Simulation summary

MnNi5 (Cmmm), (100) surface, 7.0 Å film by PBEsol (remark: doubtful) => electron spin polarization in an energy window around EF -45.93 %